Simulation summary

formula; symmetry; case; functional; remark; result
N vacancy with 2 H atoms added near the interface between Al2O3 and Al0.25Ga0.75N(0001); -; 1.5 Å inside Al0.25Ga0.75N from interface 1, Al2O3/Al0.25Ga0.75N on the (0001) Ga face; HSE06 hybrid DFT; one site in one model; net spin moment (charge state +1) 0.00 μB
(101)-oriented alpha-cristobalite SiO2 with 4.9 Q3 Si-OH surface sites per nm²; -; band of the antisymmetric C-H stretch of CH3 bonded to O (2 modes per cell) at the reacting site after the step O-H* + SiMe3(OMe) → O-SiMe2(OMe)* + CH4, cell area 1.6 nm²; DFT (PBEsol); "not checked against measurements; the product may have lower forms"; infrared intensity (per cell, field normal to the surface) 1.3 km/mol
3C-SiC; F-43m; Ag on Si's site, 3C polytype, charge -1, spin 1, about C3v symmetry, nucleus: Si with 4 C at 1.81 to 1.90 Å, 3.8 Å from the atom with the most spin, mean of 3 alike; DD-PBE0 on HSE06 geometries; the isotropic part lacks core polarization; "isotropic ²⁹Si hyperfine coupling a -3.79 MHz; axial ²⁹Si hyperfine coupling b (A∥ = a + 2b) -0.41 MHz"
NiF2 surface with (110) orientation; -; reaction Ni* + NH3(g) → Ni(NH3)* at a top Ni atom (originally bonded to 5 F), 1.20 nm² surface cell; rev-vdW-DF2//r2SCAN+rVV10; not checked against measurements; reaction energy of the ligand's uptake -1.73 eV
the reaction Al(CH3)2Cl* → Al(CH3)Cl* + CH3* on Al/Rh-terminated RhAl(110) precovered with 15.8 Rh per nm²; -; 1.01 nm² cell; harmonic transition-state theory on rev-vdW-DF2; "this method missed its lab check on clean surfaces' barriers; no saddle, as the path falls straight to the products; may be too fast, as any rise to the separated fragments isn't counted"; log10 of the reaction probability per collision from the gas (300 °C) 0.0
dangling bond on a Si atom back-bonded to three Si atoms, with Cl added, near the interface between HfSiO4 and Si(001); -; 0.6 Å from the bottom HfSiO4/Si(001) interface (interface 2), on the Si side; r2SCAN meta-GGA; "one site in one model; the site was built around H, so may be tight; a lower structure may be missing; not checked against measurements"; "passivation reaction energy (negative if exothermic) exchanging atoms with Cl2 molecules (Fermi level at mid-gap of Si) -2.66 eV; passivation reaction energy (negative if exothermic) from HCl, releasing 1/2 H2 (Fermi level at mid-gap of Si) -1.69 eV"
a single Ru adatom at a close-packed step of Au(100); -; -; r2SCAN+rVV10; "this method missed its lab check on barriers; the adatom is metastable, as it's lower once it enters or rearranges the surface"; "hopping barrier on the upper terrace 1.022 eV; hopping barrier along the step's foot 0.565 eV; barrier for descending the step by a hop, from its upper edge 1.318 eV; Ehrlich-Schwoebel barrier by a hop (descent saddle less terrace saddle) 0.291 eV"
clean GaP(110); -; "etch step *GaCl + HCl(g) → *GaCl-Cl + H (on 1 P), where Cl is shared with Ga (HCl splitting its H-Cl bond; once the site has reacted with 1 HCl), 1.25 nm² surface cell"; ωB97M-V//r2SCAN+rVV10; "not checked against measurements; a higher saddle may lie on the way; the saddle covers only a later part of the step"; "activation barrier (from the start of the path) 1.10 eV; transition-state energy (relative to the separated reactants) -0.51 eV"